{"formula": "rock-salt SnSe", "sg": "Fm-3m", "case": "+2.25% biaxial strain in the (111) plane", "xc": "rMS-RPBEl", "strain energy E_s [meV atom⁻¹]": 6.401, "average in-plane normal stress (+ tensile, − compressive) [GPa]": 1.669}
{"formula": "rhombohedral Fe4NiGa2", "sg": "#166", "case": "-0.75% (0001) biaxial strain", "xc": "GGA-PBEsol", "remark": "doubtful", "strain energy E_s [meV atom⁻¹]": 1.902}
{"formula": "rhombohedral C4Cl3CoO4Si", "sg": "#146", "case": "+0.75% uniaxial strain parallel to [11-20]", "xc": "r2SCAN+rVV10", "strain energy E_s [meV atom⁻¹]": 0.018, "axial stress under uniaxial loading (tensile positive) [GPa]": 0.045}
{"formula": "cubic Co7Sn", "sg": "#225", "case": "+1.6% uniaxial strain parallel to [110]", "xc": "MACE-MPA-0 (machine-learned potential)", "strain energy E_s [meV atom⁻¹]": 1.904, "axial stress under uniaxial loading (tensile positive) [GPa]": 3.057}
{"formula": "orthorhombic Ga5N2P2As", "sg": "#44", "case": "+2% axial strain along [010] at fixed cross-section", "xc": "MACE-MPA-0 (machine-learned potential)", "strain energy E_s [meV atom⁻¹]": 3.153, "axial stress under uniaxial loading (tensile positive) [GPa]": 2.893}
{"formula": "IrIn2", "sg": "Fddd", "case": "+3% biaxial strain in the (001) plane, other dimensions held", "xc": "PET-MAD-S 1.6 (machine-learned potential)", "strain energy E_s [meV atom⁻¹]": 27.22, "average in-plane normal stress (+ tensile, − compressive) [GPa]": 6.813}
{"formula": "orthorhombic ordered Sn0.5Ge0.5", "sg": "#38", "case": "-0.5% uniaxial strain parallel to [100]", "xc": "LDA", "remark": "doubtful", "strain energy E_s [meV atom⁻¹]": 0.223}
{"formula": "Cu3Ni3Sn2", "sg": "Pm", "case": "+1.2% biaxial strain in the (010) plane", "xc": "PET-MAD-S 1.6 (machine-learned potential)", "strain energy E_s [meV atom⁻¹]": 2.578, "average in-plane normal stress (+ tensile, − compressive) [GPa]": 2.550}
{"formula": "ScAgHfS4", "sg": "Imma", "case": "-3% uniaxial strain along [010]", "xc": "GGA-PBEsol", "strain energy E_s [meV atom⁻¹]": 3.978, "axial stress under uniaxial loading (tensile positive) [GPa]": -1.982}
{"formula": "hexagonal diplatinum silicide", "case": "shear strain of +1.5% between the [1-100] and [11-20] directions", "xc": "MACE-MPA-0 (machine-learned potential)", "strain energy E_s [meV atom⁻¹]": -0.020, "shearing stress [GPa]": -0.009}
{"formula": "monoclinic Ti8C2N3", "sg": "#12", "case": "+0.75% (001) biaxial strain", "xc": "GFN1-xTB (tight binding)", "strain energy E_s [meV atom⁻¹]": 1.648, "average in-plane normal stress (+ tensile, − compressive) [GPa]": 2.508}
{"formula": "tetragonal CoSn4", "sg": "#125", "case": "-0.5% (001) biaxial strain", "xc": "r²SCAN", "strain energy E_s [meV atom⁻¹]": 0.676, "average in-plane normal stress (+ tensile, − compressive) [GPa]": -0.964}
{"formula": "In4AlN5", "sg": "Cm", "case": "-1.5% biaxial strain in the (001) plane, other dimensions held", "xc": "r²SCAN", "strain energy E_s [meV atom⁻¹]": 7.603, "average in-plane normal stress (+ tensile, − compressive) [GPa]": -5.477}
{"formula": "C6H9N3S2", "sg": "P21", "case": "-1.2% biaxial strain in the (001) plane", "xc": "r2SCAN+D3(BJ)-ATM", "strain energy E_s [meV atom⁻¹]": 0.190, "average in-plane normal stress (+ tensile, − compressive) [GPa]": -0.157}
{"formula": "rhombohedral Pb2ScBiO6", "sg": "#148", "case": "+0.75% uniaxial strain parallel to [0001]", "xc": "SevenNet-l3i5+D3(BJ) (machine-learned potential)", "strain energy E_s [meV atom⁻¹]": 0.334, "axial stress under uniaxial loading (tensile positive) [GPa]": 0.989}
{"formula": "tetragonal Hf5Te4", "sg": "#87", "case": "+1% (001) biaxial strain", "xc": "PET-MAD-S 1.6 (machine-learned potential)", "strain energy E_s [meV atom⁻¹]": 2.151, "average in-plane normal stress (+ tensile, − compressive) [GPa]": 1.383}
{"formula": "rhombohedral NaLaZr2O6", "sg": "#146", "case": "-1.5% uniaxial strain parallel to [1-100]", "xc": "PET-MAD-S 1.6 (machine-learned potential)", "strain energy E_s [meV atom⁻¹]": 1.796, "axial stress under uniaxial loading (tensile positive) [GPa]": -2.886}
{"formula": "Zr3NiO", "sg": "Cmcm", "case": "+2.25% biaxial strain in the (010) plane", "xc": "r²SCAN", "strain energy E_s [meV atom⁻¹]": 14.43, "average in-plane normal stress (+ tensile, − compressive) [GPa]": 6.229}
{"formula": "tetragonal Ru4Pd4Ni", "sg": "#139", "case": "+2% uniaxial strain parallel to [001]", "xc": "MACE-MPA-0 (machine-learned potential)", "strain energy E_s [meV atom⁻¹]": 3.413, "axial stress under uniaxial loading (tensile positive) [GPa]": 3.860}
{"formula": "hexagonal manganese disulfide", "sg": "#186", "case": "-3.6% (0001) biaxial strain", "xc": "r2SCAN+rVV10", "remark": "doubtful", "strain energy E_s [meV atom⁻¹]": 25.32}
{"formula": "orthorhombic IrGa2O6", "sg": "#58", "case": "-2% uniaxial strain parallel to [100]", "xc": "MACE-MPA-0 (machine-learned potential)", "strain energy E_s [meV atom⁻¹]": 0.542, "axial stress under uniaxial loading (tensile positive) [GPa]": -0.785}
{"formula": "cesium sodium scandium chloride double perovskite", "case": "(001) in-plane biaxial strain of +2%, no out-of-plane cell relaxation", "xc": "mBEEF", "strain energy E_s [meV atom⁻¹]": 2.675, "average in-plane normal stress (+ tensile, − compressive) [GPa]": 0.998}
{"formula": "La4RhAg3", "sg": "Pmm2", "case": "-1.5% biaxial strain in the (100) plane", "xc": "PET-OMat-S (machine-learned potential)", "strain energy E_s [meV atom⁻¹]": 2.036, "average in-plane normal stress (+ tensile, − compressive) [GPa]": -0.788}
{"formula": "RbLiCuAs", "sg": "P21/m", "case": "+3% biaxial strain in the (001) plane", "xc": "SevenNet-l3i5 (machine-learned potential)", "strain energy E_s [meV atom⁻¹]": 5.407, "average in-plane normal stress (+ tensile, − compressive) [GPa]": 1.088}